formula & space group & case & functional & result & observed \\
\hline
Mo$_{4}$As$_{2}$S$_{11}$ & P3 & - & hybrid DFT (HSE06) & computed E$_{gap}$ 1.66 eV & - \\
GaInZn$_{2}$O$_{5}$ & P6$_{3}$/mmc & - & DFT (r2SCAN) & volume 11.7 Å3/atom & - \\
PtEu$_{2}$PCl & R3m & - & DFT (r2SCAN) & maximum atomic magnetic moment μ$_{max}$ 6.85 Bohr magnetons; μ_0M_s 1.39 T; abs(P(E$_{F}$)) 77 %; FM stabilisation energy against the most favourable competing order 5 meV per magnetic atom & - \\
beta-tellurium trioxide & - & - & r2SCAN+D4 & formation energy from the elements -0.99 eV/atom & formation enthalpy = -83.6 kcal/mol \\
OsMn$_{3}$ & I4/mmm & double counting: fixed, kelvin: 600 & PBEsol+DMFT at 600 K with a fixed double counting & relative DMFT spectral weight of the magnetic ions at the poorer gap edge (taken as 0 for no gap or a gap set by a wide band) 0.0 % & - \\
Fe$_{2}$CsAs$_{2}$ & I4/mmm & - & DFT (r2SCAN) & volume 24.3 Å3/atom & - \\
NaAl(SO4)2 & C2/m & - & DFT (r2SCAN) & volume 11.6 Å3/atom & - \\
NiCuF$_{6}$ & P2$_{1}$/c & - & r2SCAN+U & maximum atomic magnetic moment μ$_{max}$ 1.17 Bohr magnetons; μ_0M_s 0.13 T; FM stabilisation energy against the most favourable competing order -66 meV per magnetic atom & - \\
HfTi2H4 & Fd-3m & - & DFT (r2SCAN) & volume 9.3 Å3/atom & - \\
AlNaTe$_{2}$ & I4/mcm & - & G0W0 from r2SCAN & computed E$_{g}$,dir − E$_{g}$ (G0W0, no excitonic effects) 0.03 eV & - \\
PbHSI & C2/m & - & optB86b-vdW & total magnetic moment per atom 0.00 μB/atom & - \\
BaAgSF & P4/nmm & - & DFT (r2SCAN) & total magnetic moment per atom 0.00 μB/atom & - \\
Sn$_{3}$Na$_{2}$O$_{7}$ & C2/m & - & r2SCAN+rVV10 & total magnetic moment per atom 0.00 μB/atom & - \\
HfGa$_{2}$Se$_{4}$ & P3m1 & - & DFT (r2SCAN) & volume 26.4 Å3/atom & - \\
PdHgRb$_{2}$F$_{6}$ & Fm$\bar{3}$m & - & hybrid DFT (HSE06) & maximum atomic magnetic moment μ$_{max}$ 1.42 Bohr magnetons; μ_0M_s 0.00 T; FM stabilisation energy against the most favourable competing order -27 meV per magnetic atom & - \\
Ag2Fe2SeS3 & P21 & - & DFT (r2SCAN) & formation energy from the elements -0.41 eV/atom & - \\
VPbF$_{6}$ & Fm$\bar{3}$m & element: K & the filling of voids (a learned potential's choice of filling) & potassium atoms accommodated per host formula unit 1 & - \\
Au$_{2}$Cu$_{3}$Na$_{5}$O$_{10}$ & P$\bar{1}$ & - & r2SCAN+rVV10 & B$_{0}$ 78 GPa & - \\
Cu$_{3}$TaS$_{4}$ (copper tantalum sulfide) & P$\bar{4}$3m & - & DFT (r2SCAN) & volume 18.6 Å3/atom & - \\
wolframite-type gallium niobate & - & - & DFT (r2SCAN) & shear modulus 82.2 GPa; Young's modulus (Y) 219 GPa & - \\
PbCl$_{2}$ (lead dichloride) & P$\bar{6}$2m & - & r2SCAN+rVV10 & ρ 6.15 g/cc; energy relative to competing phases 19 meV atom⁻¹; cohesive energy per atom 3.35 eV/atom & PbCl2 (Pnma): cohesive energy = 797.8 kJ/mol (standard enthalpy of atomisation at 298 K); PbCl2 (cotunnite (Pnmb), Pnma): density = 5.906 g/cm³ (299 K, X-ray diffraction) \\
BeAs$_{2}$ & I4$_{1}$/amd & - & r2SCAN with spin-orbit coupling & signed inversion gap at the r2SCAN level (positive if normal, negative if inverted) -0.26 eV & - \\
Zn$_{2}$Fe$_{8}$C & Cmmm & - & DFT (r2SCAN) & maximum atomic magnetic moment μ$_{max}$ 2.84 Bohr magnetons; μ_0M_s 1.81 T; abs(P(E$_{F}$)) 29 %; FM stabilisation energy against the most favourable competing order 26.3 meV per magnetic atom & - \\
LiOCN (lithium cyanate) & Cm & - & r2SCAN+rVV10 & volume 10.3 Å3/atom & - \\